Computed values

When the H3PO4-facilitated splitting of the Si–N linkage of Si(OH)3-NHSi(NH2)3 (a molecular model of silicon nitride) by water in aqueous media (plus 3 explicit H2O, etchant conc. 1 M, proceeding associatively) is calculated with ωB97M-V/SMD//B3LYP-D4 (remark: this method missed its lab check), the G(reactant complex) − G(separated reactants) at 25 °C is -24.3 kJ mol⁻¹, the free energy of the Si–O bond-forming transition state TS1 relative to the isolated reactants at 25 °C is 23.6 kJ mol⁻¹, the G(first intermediate, adduct) − G(separated reactants) at 25 °C is 19.9 kJ mol⁻¹, the Gibbs free energy of the second intermediate (adduct) relative to the separated reactants at 25 °C is 39.4 kJ mol⁻¹, the relative Gibbs energy of the third transition state (hydrogen transfer, 25 °C, separated reactants = 0) is 41.4 kJ mol⁻¹ and the Gibbs free energy of the third intermediate (adduct) relative to the separated reactants at 25 °C is 12.1 kJ mol⁻¹.
We ran transition-state theory on ωB97M-V//r2SCAN+rVV10 on the reaction SiH4(g) → SiH3* + H* (dissociative adsorption; SiH3 goes to the Al atom and H to the N atom) at two top atoms that face each other across a trough (bare Al and bare N) on clean AlN(10-10) (1.23 nm² cell) (remark: r2SCAN+rVV10 missed its lab check on barriers) and found that its log10(rate/s⁻¹) per free site from the gas at 1 Torr, 1100 °C is 2.4, its log10(rate/s⁻¹) per free site from the gas at 1 Torr, 1350 °C is 2.7, its log10(rate/s⁻¹) per free site from the gas at 1 Torr, 1600 °C is 2.9, its log10 k (s⁻¹) for barrier crossing from the adsorbed state, 1100 °C is 9.6, its log10 k (s⁻¹) for barrier crossing from the adsorbed state, 1350 °C is 10.1 and its log10 k (s⁻¹) for barrier crossing from the adsorbed state, 1600 °C is 10.4.
We ran r2SCAN+rVV10 on the band of the bend of OH bonded to two Hf (the 3rd highest in wavenumber of 5 such; 3 modes per cell) at the reacting site before the step O-H* + HfCl4 → O-HfCl3* + HCl on hydroxylated monoclinic HfO2(001) (bridging OH density 7.6 nm⁻²) (slab model with a cell area of 1.1 nm²) (remark: such values missed their lab check in r2SCAN+rVV10; less sure, as it couples to atoms that were held) and found that its harmonic wavenumber of the lowest mode in the band is 622 cm-1, its ω_harm (highest mode of the band) is 643 cm-1, its ω_harm for an E-field along the surface normal is 634 cm-1 and its harmonic frequency for in-plane polarization is 629 cm-1.
We ran transition-state theory on RPBE with r2SCAN+rVV10's prefactor on one Au adatom on strained Al(111) (εxx = εyy = +3%) (remark: not checked against measurements; the prefactor is assumed, and may be tenfold off) and found that its single-path rate of place exchange between adatom and surface atom at 25 °C is 2.5e+06 s⁻¹, its single-path rate of place exchange between adatom and surface atom at 100 °C is 3.6e+07 s⁻¹, its single-path rate of place exchange between adatom and surface atom at 250 °C is 7.6e+08 s⁻¹ and its single-path rate of place exchange between adatom and surface atom at 400 °C is 4.2e+09 s⁻¹.
We ran RPBE//r2SCAN+rVV10 on the etch step (*Ge)(*GeH)GeBr2 + HBr(g) → (*Ge)GeBr3 + *GeH2 (HBr breaking the Ge-Ge chain bond; once the site has reacted with 1 HBr) on Ge(110), with one H on each top Ge atom (1.36 nm² cell) (remark: r2SCAN+rVV10 missed its lab check on barriers; other bonds change too) and found that its energy barrier from the adsorbed reactants to the transition state is 0.35 eV, its ETS (relative to separated reactants) is 0.41 eV, its backward barrier is 0.86 eV and its overall energy barrier (largest rise from any state to a later one) is 0.41 eV.
We ran r2SCAN on PBEsol geometries on copper atoms randomly occupying cobalt lattice sites in cobalt disilicide (Fm-3m, cubic) (Co-site fraction 36%, overall site fraction 12.1/100) and found that its approximate relative contribution of cobalt to the PDOS at EF is 49 %, its approximate relative contribution of silicon to the PDOS at EF is 34 % and its approximate relative contribution of copper to the PDOS at EF is 17 %.
When an In atom (with a share of the trapped electrons; neighbours O at 2.14, 2.15, 2.15 and 2.21 Å; nearest metal In at 2.73 Å; 2.3 Å from the defect) at an O vacancy holding one H (charge -1; as H on metal; the missing O was bonded to 3 In; nearest metals In at 1.7 Å, In at 2.3 Å, In at 2.5 Å, In at 3.0 Å and In at 3.0 Å) in amorphous In-Zn oxide (In:Zn = 2:1) is calculated with LAK on r2SCAN geometries (remark: such values missed their lab check, which had only other elements; a learned potential made the glass; the structure isn't a minimum in HSE06; it may ionize in a larger cell; metals trap two of the electrons, and in HSE06 such forms are almost never as stable as charge +1), the ¹¹⁵In quadrupole coupling C_Q (eQV_zz/h) is -248 MHz and the electric-field-gradient (EFG) asymmetry η is 0.37.
We ran HSE06 on silicon on the carbon site complexed with vanadium incorporated on the silicon sublattice in 4H-silicon carbide (4H polytype, charge +2, spin 1/2, on the hexagonal site of C and the hexagonal site of Si, about Cs symmetry, nucleus: V with 4 C at 2.14 to 2.39 Å and 6 Si at 2.17 to 2.64 Å, part of the defect and with the most spin) (remark: transition-metal guests' couplings missed their lab check; the orbital term is left out, and may be large) and found that its ⁵¹V isotropic HFCC is -55.6 MHz and its b(⁵¹V) (A∥ = a + 2b) is -63.0 MHz.
When splitting of chemisorbed CH2NH2 into adsorbed CH2NH and a hydrogen adatom on Al-terminated Ni2Al3(10-11) is calculated with harmonic transition-state theory on optB88-vdW//rev-vdW-DF2 (remark: the same calculation in rev-vdW-DF2 missed its lab check on barriers), the log10 of the forward rate coefficient in s⁻¹ at 200 °C is 4.7, the log10 of the forward rate coefficient in s⁻¹ at 300 °C is 6.2, the log10 of the forward rate coefficient in s⁻¹ at 400 °C is 7.2 and the log10(k_rev/s⁻¹) at 300 °C, per site at unit coverages is 1.0.
We ran PBEsol + Kubo-Greenwood on F atoms dispersed at random in the lattice interstices of scandium trialuminide (Pm-3m, cubic) (mean over directions with stationary atoms, 2.9 defects for every 100 sites of the host lattice) (remark: not checked against measurements; the interstitials may not be on their most stable site) and found that its residual resistivity ρ0 is 35.9 μΩ·cm and its concentration-normalised residual resistivity of the defects is 12 μΩ cm per % of sites.
We ran optB86b-vdW on r2SCAN geometries on gallium diffusion by exchange with a vacancy in niobium nitride (P-6m2, hexagonal) (occupying the Nb lattice site, associated with a missing Nb atom) (remark: not checked against measurements) and found that its solute–vacancy binding enthalpy at 0 K (positive when the pair is bound) is 0.35 eV.
When an isolated [110] nanowire with a diameter of 2.15 nm, made of iridium (Fm-3m, cubic) (69 atoms in one repeat length) is calculated with r²SCAN (remark: not checked against measurements), the formation energy per atom relative to the parent bulk crystal at 0 K is 0.484 eV per atom and the (E − E_bulk)/A at 0 K (A the nominal surface area) is 2.91 J m-2.
We ran r²SCAN on one extra Mn atom in diniobium nitride (P-31m, trigonal) (N-site kick-out, with the displaced N kept in the cell) and found that its partial charge on manganese from Bader analysis is -1.01 e, its Mn magnetic moment is 0 μ_B, its relaxation volume is 14.2 Å3, its minimum Mn-N distance is 2.15 Å and its minimum Mn-Nb distance is 2.33 Å.
We ran r2SCAN+rVV10 on silver incorporated on the hafnium sublattice in 1T-hafnium disulfide (P-3m1, trigonal) (remark: this charge state isn't settled) and found that its r_min(Ag–S), charge state q = -1 is 2.44 Å and its Δr(Ag) from the lattice site, q = -1 is 0.00 Å.
When a Si atom (in Cl3Si; bonded to 3 Cl, and to P of the surface) of the adsorbed product of the step Si2Cl6 → SiCl3* + SiCl3* (SiCl3 = trichlorosilyl) on clean InP(110) (θ = 0.68 nm⁻²) is calculated with r2SCAN ΔSCF on r2SCAN+rVV10 geometries (remark: its lab check passed, but had no case like this; the product may have lower forms), the BE(Si 2p3/2) relative to E_vac of the surface prior to adsorption (single-line experimental calibration) is 107.94 eV.
When germanium incorporated on the silicon sublattice complexed with silicon on the nitrogen site in beta-silicon nitride (charge +2, spin 1/2, on the N site with 3 Si at a mean 1.74 Å, about Cs symmetry, nucleus: Si with 3 N at 1.72 to 1.75 Å, 2.5 Å from the atom with the most spin, mean of 2 alike) is calculated with PBEsol on HSE06 geometries, the Voronoi spin population of the atom is 0.158 electrons.
When HCOOH* dissociation to HCO* + OH* on Rh(211) with 1.7 acac/nm² preadsorbed (1.78 nm² cell, acac: acetylacetonate) is calculated with RPBE//rev-vdW-DF2, the activation energy from the adsorbed reactant is 0.66 eV and the reverse Ea relative to isolated adsorbed products is 1.17 eV.
When an O atom (bonded to 1 In, 1 Ga and 1 Zn; 2.83 Å from the defect) at interstitial H (charge -1; as H on metal; nearest metals Ga at 1.7 Å, Zn at 1.7 Å, Ga at 2.5 Å, In at 3.5 Å and In at 3.6 Å) in amorphous In-Ga-Zn-O (In:Ga:Zn = 2:3:1) is calculated with r²SCAN (remark: such values missed their lab check; a learned potential made the glass; usually not the lowest form at this charge; includes a lasting rearrangement of the glass), the ¹⁷O C_Q is -5.89 MHz and the electric-field-gradient (EFG) asymmetry η is 0.82.
When the gas-phase reaction Ru(C6H6) + Si(OH)4 → RuH(OSi(OH)3)(C6H6) (second reactant: a molecular model of a silanol, in a model with no Si-H; surface modeled: silica) is calculated with r2SCAN-D4//ωB97X-D3(BJ) (ωB97X-V for some structures) (remark: not checked against measurements; the new group bends back onto the metal, which a surface may not allow), the ΔrH(298 K) is -212.7 kJ mol⁻¹.
When InAlP2 (P-4m2) with Be on 6.25% of the In sites (6.8×10²⁰ cm⁻³) (ordered alloy, periodic array of neutral dopants, at the undoped r2SCAN lattice, no spin-orbit coupling) is calculated with HSE06 on r2SCAN geometries (remark: this method missed its lab check), the theoretical bandgap shift upon doping, measured between the host-like band edges is -0.018 eV.
We ran optB88-vdW//rev-vdW-DF2 on the reaction Al(CH3O)I* → Al(CH3O)* + I* on Al-terminated D023-ZrAl3(110) (remark: the same calculation in rev-vdW-DF2 missed its lab check) and found that its activation energy from the adsorbed reactant is 0.46 eV.
When polar orthorhombic (Pca21) ZrO2 with La on 6.25% of the cation sites and Ta on 6.25% of the cation sites ((001) film, biaxial strain ε = +2%, one Zr28La2Ta2O64 quasirandom cell, lowest-lying unconstrained +P to −P path found, 32 f.u.) is calculated with r2SCAN+rVV10 (remark: not checked against measurements; the path passes a structure below both polar states; its saddle is one of uniform reversal), the ferroelectric switching barrier is 7.9 meV per formula unit.
When cadmium incorporated on the gallium sublattice complexed with zinc incorporated on the gallium sublattice in zinc-blende gallium phosphide (most favourable atomic arrangement for each defect charge) is calculated with DD-r2SCAN (remark: not checked against measurements), the (0/−) thermodynamic transition level above the valence band edge is 0.14 eV, the pressure coefficient of ε(0/-1) − EV is 3 meV/GPa and the pressure coefficient of EC − ε(0/-1) is -20 meV/GPa.
When amorphous W48Si12C40 (melt-quenched) is calculated with LDA on PBEsol geometries (remark: some light atoms bonded to each other; a learned potential made the glass), the electronic DOS N(εF) per atom is 0.40 states/(eV atom).
When a bilayer of PtSSe (S-Pt-Se from the bottom) on GaS in AbbA AbC stacking (stacking sequence read from the bottom up, capital letters denote anions, lattice-matched by strain) is calculated with optB86b-vdW (remark: not checked against measurements; sensitive to the choice of valence shells), the ΔE relative to the AbbA BcA configuration is 87.57 meV per unit cell and the interlayer distance between facing atomic planes is 3.670 Å.
When the reaction Si-O + CH3OH → Si-OCH3 + H-O of one molecule with one Si-O bond in porous methylated silica glass (SiCOH) containing two CH3 groups per three Si (modeled by Si27C18O45H54) (attack on Si bonded to 3 O and 1 C, cleaving one typical 1.62 Å bond to O that bridges 2 Si at 139°) is calculated with r2SCAN+rVV10 (remark: this method missed its lab check on reaction energies; the glass is a bond-switching model), the Gibbs energy of reaction ΔrG (25 °C, all partial pressures 1 bar) is 0.60 eV, the Gibbs energy of reaction ΔrG (400 °C, all partial pressures 1 bar) is 1.19 eV and the Gibbs energy of reaction ΔrG (900 °C, all partial pressures 1 bar) is 1.91 eV.
We ran r2SCAN+rVV10//rev-vdW-DF2 on cyclo[C(CH3)(SiH3)CHCHCHCH] adsorbed on Si-terminated HfSi(210) (axes b < c < a) (remark: the same calculation in rev-vdW-DF2 missed its lab check) and found that its adsorption energy E_ads (negative = bound) is -2.12 eV and its ΔEf (vs. CH4(g), SiH4(g), H2(g)) is 5.36 eV.
When a W atom (in C5O5W; bonded to 5 C, and to 2 Ta of the surface) of reacted W(CO)6 (split into C5O5W (on Ta) and CO (on Ta)) on bare Ta(110) slab (θ = 0.81 nm⁻²) is calculated with RPBE ΔSCF on r2SCAN+rVV10 geometries (remark: its lab check passed, but had no case like this; its calibration, in a metal, may not carry over; other products may be lower; less sure for a transition metal in a compound), the W 4f7/2 core-level binding energy (CLBE, Fermi-level reference, aligned to one measured peak) is 31.24 eV.
We ran r²SCAN on interstitial silver in YAG (YAG) (remark: the spin is unsure; a lower state may be missing) and found that its N_unpaired (q = +3) is 0.0, its N_unpaired (q = +2) is 1, its N_unpaired (q = +1) is 0.0 and its Ag local moment for q = +2 (PAW sphere) is 0.38 μ_B.
We ran r²SCAN on H_i near the a-ZrO2/a-Al2O3 interface (site in a-ZrO2 at 4.2 Å from interface no. 2, bound to 1 O in the +1 state and to 2 Zr in the -2 state) (remark: one site in one model; the H stays a proton, with its electrons on the stack's own atoms; the same calculation in HSE06 missed its lab check) and found that its disproportionation energy U_eff for 2 D^q → D^(q+1) + D^(q−1), q = 0 is -1.99 eV and its disproportionation energy U_eff for 2 D^q → D^(q+1) + D^(q−1), q = -1 is 2.18 eV.
When an O atom (bonded to 3 Ga; 2.81 Å from the defect) at an O vacancy holding one H (charge +1; as H on metal; the missing O was bonded to 3 Ga; nearest metals Ga at 1.7 Å, Ga at 2.1 Å, Ga at 2.2 Å, Ga at 3.4 Å and Ga at 3.6 Å) in amorphous In-Ga-O with In:Ga = 1:5 is calculated with HSE06 on r2SCAN geometries (remark: such values missed their lab check; a learned potential made the glass; the structure isn't a minimum in HSE06), the ¹⁷O C_Q is 7.13 MHz.
We ran r²SCAN on an O atom (bonded to 1 In, 1 Ga and 1 Zn; 3.09 Å from the defect) at an O vacancy with one H 3.4 Å away (charge -1; as H on metal; the missing O was bonded to 1 Ga and 3 Zn; the metals nearest to the vacant site are Zn at 1.5 Å, Ga at 1.6 Å, Zn at 2.8 Å, Zn at 3.3 Å and Zn at 3.4 Å) in amorphous In-Ga-Zn oxide (In:Ga:Zn = 1:1:2) (remark: such values missed their lab check; a learned potential made the glass; metals trap two of the electrons, and in HSE06 such forms are almost never as stable as charge +1) and found that its ¹⁷O C_Q is 3.97 MHz and its electric-field-gradient (EFG) asymmetry η is 0.36.